1. Cu6ZnAl3(001) surface (space group P2_1/m, no. 11): r²SCAN surface energy γ 1.43 J m⁻²
2. Ti12SnSb3(001) surface (space group Pmmm, no. 47): r²SCAN surface energy γ 1.64 J m⁻²
3. ThMn2Co3 (space group P6/mmm), (21-30) surface: r²SCAN surface energy γ 1.76 J m⁻²
4. Pt4B3(101) surface (space group C2/c, no. 15): r²SCAN surface energy γ 1.14 J m⁻²
5. MoRh16Pt7(111) surface (space group Cm, no. 8): r²SCAN surface energy γ 2.50 J m⁻²
6. Mn5B3(213) surface (space group I4/mcm, no. 140): r²SCAN surface energy γ 2.55 J m⁻²
7. MgTa3Os4(314) surface (space group I4/mmm, no. 139): r²SCAN surface energy γ 3.02 J m⁻²
8. CaY2O4(102) surface (space group Pnma, no. 62): r²SCAN surface energy γ 1.24 J m⁻²
9. Zr4WMo7O32(1-10) surface (space group P1, no. 1): r²SCAN surface energy γ 0.73 J m⁻²
10. CuMo17N36(0001) surface (space group R3m, no. 160): r²SCAN surface energy γ 1.78 J m⁻²
11. NiAs-type CuSn (space group P63/mmc), (11-22) surface: r²SCAN surface energy γ 0.78 J m⁻²
12. NaNd5Se8 (space group I-4), (211) surface: r2SCAN+rVV10 surface energy γ 0.81 J m⁻²
13. Y4N3(001) surface (space group C2/m, no. 12): r²SCAN surface energy γ 1.31 J m⁻²
14. Cu6Ge(10-17) surface (space group R-3m, no. 166): r²SCAN surface energy γ 1.36 J m⁻²
15. Sc3ZnGa2(113) surface (space group Cmcm, no. 63): r²SCAN surface energy γ 1.23 J m⁻²
16. PbMg7Hg4Zn4S16(101) surface (space group I-4, no. 82): r²SCAN (remark: perhaps lowered by a distortion) surface energy γ 0.60 J m⁻²
17. AgAlSiSe4(121) surface (space group I-4, no. 82): r2SCAN+rVV10 surface energy γ 0.59 J m⁻²
18. Ti2ZnGe3 (space group Amm2), (115) surface: r²SCAN surface energy γ 1.33 J m⁻²
19. Dy2RuSi2(20-1) surface (space group C2/m, no. 12): r²SCAN surface energy γ 1.09 J m⁻²
20. Pd2PtCd(131) surface (space group Cmmm, no. 65): r²SCAN surface energy γ 1.52 J m⁻²
21. Ta4NiAl(201) surface (space group P4/mcc, no. 124), ISPIN = 1: r²SCAN surface energy γ 2.83 J m⁻²
22. eta-carbide W6Fe6C(110) surface: r²SCAN surface energy γ 3.20 J m⁻²
23. MnFeAl(102) surface (space group P4/nmm, no. 129): r²SCAN surface energy γ 1.83 J m⁻²
24. zinc tin nitride(010) surface (space group Pmc2_1, no. 26): r²SCAN surface energy γ 0.99 J m⁻²